DFT results

β-gallium oxide, interstitial lithium atom complexed with substitutional zinc on the gallium site, charge +2, spin 1, on the Ga site with 4 O at a mean 1.84 Å, about Cs symmetry, nucleus: Zn with 4 O at 1.80 to 2.08 Å, 1 Ga at 2.50 Å and 1 Li at 2.50 Å, part of the defect, 2.99 Å from the atom with the most spin; r2SCAN on HSE06 geometries (remark: the isotropic part lacks core polarization); a<sub>iso</sub>(⁶⁷Zn) 0.20 MHz; Zn-67 anisotropic HFCC A<sub>dip</sub> (A∥ = A<sub>iso</sub> + 2A_dip) 0.07 MHz
zinc oxide, substitutional sulfur on the oxygen site complexed with substitutional sodium on the zinc site, charge 0, spin 1/2, about C3v symmetry, nucleus: Zn with 4 O at 1.96 to 1.98 Å, 4.58 Å from the atom with the most spin, mean of 6 alike; r2SCAN on HSE06 geometries (remark: this charge is never the stable one; the isotropic part lacks core polarization); a<sub>iso</sub>(⁶⁷Zn) -2.98 MHz; Zn-67 anisotropic HFCC A<sub>dip</sub> (A∥ = A<sub>iso</sub> + 2A_dip) 0.31 MHz
InGaZnO4 [P2/m], W on In's site next to a vacancy of Zn, Ga and Zn ordered in rows, charge 0, spin 1/2, on the In site with 6 O at a mean 2.19 Å, about C1 symmetry, nucleus: Zn with 5 O at 1.96 to 2.18 Å, 3.19 Å from the atom with the most spin; PBEsol on HSE06 geometries (remark: sensitive to the k-mesh; rough, as it's sensitive to the k-mesh; the isotropic part lacks core polarization); a<sub>iso</sub>(⁶⁷Zn) 38.0 MHz; Zn-67 anisotropic HFCC A<sub>dip</sub> (A∥ = A<sub>iso</sub> + 2A_dip) 0.17 MHz
aluminum nitride, interstitial hydrogen atom complexed with substitutional zinc on the aluminum site, charge +1, spin 1/2, about Cs symmetry, nucleus: Zn with 1 H at 1.85 Å, 3 N at 1.89 to 2.04 Å and 2 Al at 2.62 to 2.63 Å, part of the defect, 2.04 Å from the atom with the most spin; r2SCAN on HSE06 geometries (remark: the isotropic part lacks core polarization); a<sub>iso</sub>(⁶⁷Zn) -61.6 MHz; Zn-67 anisotropic HFCC A<sub>dip</sub> (A∥ = A<sub>iso</sub> + 2A_dip) 8.27 MHz